formula & case & theory & remark & result \\
\hline
chlorinated monoclinic HfO₂(1̄11) surface with 2.3 terminal and 6.9 bridging Cl atoms per nm² & MoF6 adsorbed, 1.31 nm² cell, gas at 10 Pa & transition-state theory on rev-vdW-DF2//r2SCAN+rVV10 & not checked against measurements; includes the strain of a crowded layer & log10 θ_mol,eq (fractional, non-reactive) at 250 °C -9.7 \\
bare Cu(111) & bis(ethylcyclopentadienyl)ruthenium adsorbed on a full inhibitor layer of 1,2,4-triazole (bound by triazole → C2H2N3* + ½ H2; 5.4 per nm²), 1.48 nm² cell & transition-state theory on optB88-vdW//r2SCAN+rVV10 & not checked against measurements; with estimated vibrations & Arrhenius activation energy Ea,des for desorption of the intact molecule, T = 250 °C 0.97 eV; lg(k_des/s⁻¹), molecular desorption, T = 150 °C 6.6; lg(k_des/s⁻¹), molecular desorption, T = 250 °C 8.9; lg(k_des/s⁻¹), molecular desorption, T = 350 °C 10.4 \\
bare W(110) & Mo(CO)6 adsorbed on a full inhibitor layer of aniline (bound by aniline → C6H6N* + ½ H2; 2.7 per nm²), 1.48 nm² cell, gas at 10 Pa & transition-state theory on optB88-vdW//r2SCAN+rVV10 & not checked against measurements; with estimated vibrations & log10 θ_mol,eq (fractional, non-reactive) at 250 °C -6.5 \\
amorphous Si₃N₄ film surface with NH₂ and NH site densities of 4.3 and 4.3 nm⁻², respectively & reaction [C8H18O3P]* + Mo(CO)6 → [C8H18O3P]Mo(CO)5* + CO at a full inhibitor layer of octylphosphonic acid (bound by OctPO3H2 + NH2* → PC8H18O3* + NH3; 4.3 per nm²), less one molecule per cell,, 1.16 nm² cell, gas at 10 Pa & transition-state theory on optB88-vdW//r2SCAN+rVV10 & not checked against measurements; its edge-sharing tetrahedra may be unusually reactive; one patch of a glass that a learned potential made; the reference layer relaxed to a lower form; the slab has a lower form; with estimated vibrations & Arrhenius activation energy of the surface reaction starting from the adsorbed state at 250 °C 1.91 eV; log10 of the forward rate constant from the adsorbed state (s⁻¹) at 250 °C -6.2; log10 of the reverse rate constant in s⁻¹ at 250 °C 6.0; log10 of the reactive sticking probability at 250 °C -17.3 \\
clean TiN(100) & reaction Rh(acac)3 → Rh(acac)2* + acac* (Rh(acac)3 = tris(acetylacetonato)rhodium), 1.78 nm² cell & r2SCAN+rVV10 & - & Rh-O interatomic distance at the TS geometry (shorter of two bonds broken in the reaction) 2.56 Å; longer of the two scissile Rh–O bond lengths in the TS geometry 3.68 Å; lower bound on the magnitude of the imaginary vibrational frequency at the transition state 28 cm^-1; zero-point vibrational energy (ZPVE) correction to the transition-state energy vs separated reactants -0.11 eV \\
bare (0001) face of ruthenium & tris(acetylacetonato)ruthenium adsorbed on a full inhibitor layer of acetic acid (bound by AcOH → C2H3O2* + ½ H2; 7.6 per nm²), 1.57 nm² cell, gas at 10 Pa & transition-state theory on rev-vdW-DF2//r2SCAN+rVV10 & not checked against measurements; with estimated vibrations & log10 θ_mol,eq (fractional, non-reactive) at 250 °C -11.1 \\
amorphous SiO₂ film surface with an areal OH density of 4.1/nm² & reaction O-H* + Cu(hfac)2 → O-Cu(hfac)* + Hhfac (Cu(hfac)2 = bis(hexafluoroacetylacetonato)copper) at a full inhibitor layer of (dimethylamino)trimethylsilane (bound by SiMe3(NMe2) + H* → SiC3H9* + C2H7N; 2.8 per nm²), 1.45 nm² cell & rev-vdW-DF2//r2SCAN+rVV10 & not checked against measurements; one patch of a glass that a learned potential made; the slab has a lower form & apparent barrier (transition state vs. separated reactants) 1.63 eV; ΔETS, inhibited minus uninhibited surface, each at its best site 1.80 eV; reaction energy to the adsorbed products, relative to the separated reactants 1.45 eV; overall reaction energy, separated reactants to separated products 0.85 eV \\
amorphous Al₂O₃ film surface with an areal OH density of 7.2/nm² & reaction C6H12BO3* + H* → C6H13BO3 at a full inhibitor layer of pinacolborane (bound by HBpin + H* → BC6H12O2* + H2; 2.7 per nm²), 1.11 nm² cell & transition-state theory on ωB97M-V//r2SCAN+rVV10 & r2SCAN+rVV10 missed its lab check on layers' densities and losses; one patch of a glass that a learned potential made; the slab has a lower form & Arrhenius activation energy of the forward reaction at 250 °C 0.66 eV; log10(kf/s⁻¹) at 250 °C 6.7; log10 of the reverse rate constant in s⁻¹ at 250 °C 11.2; Arrhenius desorption energy E_des of the gaseous product, T = 250 °C 0.95 eV; log10 of the rate coefficient for desorption of the gaseous product in s⁻¹ at 250 °C 8.9 \\
bare (110) face of molybdenum & reaction CH3O3S* → CH3* + O3S* at a full inhibitor layer of methanesulfonic acid (bound by MeSO3H → CH3SO3* + ½ H2; 5.9 per nm²), 1.54 nm² cell & RPBE//r2SCAN+rVV10 & r2SCAN+rVV10 missed its lab check on layers' densities and losses; from a constrained structure, not a true saddle; its electronic state is in doubt; other bonds change too; the path was followed in a higher electronic state; the saddle may be that of another motion & kinetic barrier 1.19 eV \\